Simulation summary

vacuum-separated ZrO2 (001) slab containing 6 cation layers and constructed from the monoclinic structure (space group P21/c), 2×1 cell, bare, doped with 2 Sc for Zr and 1 O vacancy per 54 Å² cell, dopants in the outermost cation layer
functional: r2SCAN on r2SCAN+rVV10 geometries
remark: the same calculation in r2SCAN+rVV10 missed its lab check; the doped film is only metastable with the dopants in the middle; includes a rearrangement of a face with the dopants in the middle
segregation energy from the film's middle (negative if favorable): -0.669 eV per Sc

monoclinic HfO2, C_{O}-Ta_{Hf} pair, charge -2, spin 1/2, on the O site with 4 Hf at a mean 2.20 Å, about C1 symmetry, nucleus: Hf with 7 O at 2.05 to 2.27 Å, 3.4 Å from the atom with the most spin
functional: DD-PBE0 on HSE06 geometries
remark: hardly checked against measurements for such a metal; the isotropic part lacks core polarization
isotropic ¹⁷⁷Hf hyperfine coupling a: 8.75 MHz
axial ¹⁷⁷Hf hyperfine coupling b (A∥ = a + 2b): -0.30 MHz

amorphous indium gallium oxide with an atomic In:Ga ratio of 3:1, O atom (bonded to 4 In; 3.55 Å from the defect) at an O vacancy (charge +2; the missing O was bonded to 3 In and 1 Ga; nearest metals In at 2.0 Å, In at 2.0 Å, Ga at 2.2 Å, In at 2.6 Å and Ga at 3.7 Å)
functional: HSE06 on r2SCAN geometries
remark: such values missed their lab check; a learned potential made the glass
quadrupole coupling C_Q of ¹⁷O: -3.56 MHz

uncovered, distorted (100) face of TaN in its cubic phase, intact adsorbed ZnEt2, coverage 0.65 per nm²
functional: r2SCAN on r2SCAN+rVV10 geometries
remark: the thin slab distorts; the surface is metastable, as it has a lower form
work function with the adsorbate: 2.99 eV

2H-AlN, point defect Ni_{Al}, charge +1, spin 1, about C3v symmetry, nucleus: Al with 4 N at 1.87 to 1.94 Å, 3.13 Å from the atom with the most spin, mean of 3 alike
functional: DD-PBE0 on HSE06 geometries
remark: may be spin-contaminated
quadrupole coupling eQVzz/h of ²⁷Al: 5.50 MHz
net spin on the atom (in its Voronoi cell): 0.004 electrons

rhombohedral MoS2, point defect Ce_{Mo}
functional: G₀W₀@r2SCAN + r2SCAN+rVV10 relaxation energies
remark: less sure for a partly filled d or f shell; not converged with the cell's size; not checked against measurements
transition level above valence band (-1/-2): 0.51 eV

oxidation by aqueous H2O2 of the Si–Si bond in silicon modeled as a Si(OH)3–SiH2OH cluster, 3 further explicit waters, etchant at 1 mol/L, an alternative to the lowest path found, multistep oxidation
functional: LC-ωPBE-D3(BJ)/SMD//B3LYP-D4
remark: this method missed its lab check
Gibbs energy barrier at 25 °C (largest rise from the reactants or any minimum reached first): 114.9 kJ/mol

the reaction Ni(tmeda)Cl2(g) + 4/21 O3(g) → Ni(s) + 6/7 tmeda(g) + 2/7 HCN(g) + 4/7 CO(g) + 2 HCl(g), tmeda: tetramethylethylenediamine
functional: RPBE//rev-vdW-DF2
remark: this method missed its lab check, putting depositions too far uphill
electronic reaction energy: 0.13 eV
reaction free energy with each gas at 1 bar (200 °C): -2.14 eV
reaction free energy with each gas at 1 bar (300 °C): -2.54 eV
reaction free energy with each gas at 1 bar (400 °C): -2.94 eV

polar o-phase (Pca21) ZrO2 (011) film with 12 layers of metal ions and vacuum on both sides, polar axis c, with 3 H2O taken up on each face and 1 × (H⁺ taken off on the positive face and H⁺ added on the negative face) per 38 Å² cell
functional: r2SCAN+rVV10
remark: not checked against measurements; some molecules are loosely bound and turn easily; sensitive to the arrangement of H; the k-mesh can miss a band edge
ionisation energy (polarization's negative face): 6.64 eV
electron affinity (polarization's positive face): 1.67 eV
electron affinity (polarization's negative face): 2.25 eV

diamond cubic Si (Fd-3m), interstitial Ca, charge 0, spin 1, about C3v symmetry, nucleus: Si with 4 Si at 2.33 to 2.49 Å and 1 Ca at 2.82 Å, 2.82 Å from the atom with the most spin, mean of 3 alike
functional: DD-PBE0 on HSE06 geometries
remark: probably depends on the cell's size
net spin on the atom (in its Voronoi cell): 0.068 electrons

the gas-phase abstraction SiCl(CH3)3 + GeH3 → Si(CH3)3 + GeH3Cl
functional: ωB97M-V//ωB97X-D3(BJ)
remark: this method missed its lab check on activation energies
activation enthalpy at 298 K (from separated reactants, doublet path): 118.0 kJ/mol

tetragonal (P42/nmc) ZrO2 with La on 3.12% of the cation sites and Cl on 1.56% of the anion sites, stress-free, one quasi-random Zr31LaO63Cl cell
functional: DFT-LDA
remark: the same calculation in r2SCAN+rVV10 missed its lab check
energy relative to the polar Pca21 phase: 28.8 meV per formula unit

ZrB2 (P6/mmm), Pt on Zr's site
functional: r2SCAN meta-GGA
Bader charge of Pt: -0.48 e
magnetic moment of Pt: 0 μB
relaxation volume: 0.9 Å³
shortest Pt-B distance: 2.27 Å

migration of fluorine in the plane of the coincidence interface between Ir(111) and the Ti-terminated (111) face of TiN, matched at 16:13 surface cells, rotated by 13.9°, TiN strained by 0.8% and 0.8%
functional: r2SCAN meta-GGA
remark: this method missed its lab check; an idealized interface; metastable, as the host can rebuild around the defect
activation energy in the easiest direction minus the bulk's: -0.72 eV
activation energy in the easiest direction minus the bulk's, plus the segregation energy: -3.73 eV

amorphous Ga2O3, Ga atom (bonded to 6 O; 3.44 Å from the defect) at an O vacancy holding two H (charge 0; as two H on metals; the missing O was bonded to 3 Ga; nearest metals Ga at 1.8 Å, Ga at 1.9 Å, Ga at 2.0 Å, Ga at 2.8 Å and Ga at 3.2 Å)
functional: LAK on r2SCAN geometries
remark: such values missed their lab check; a learned potential made the glass
quadrupole coupling C_Q of ⁷¹Ga: 15.7 MHz

CH2 on Mo(321) with 7.2 preadsorbed CH3 per nm², 1.11 nm² cell
functional: r2SCAN+rVV10//rev-vdW-DF2
remark: the same calculation in rev-vdW-DF2 missed its lab check on clean surfaces; the search may have missed a lower arrangement of the layer
formation energy (against CH4(g) and H2(g)): 0.35 eV
change in adsorption energy from the clean surface (positive if weaker): 0.09 eV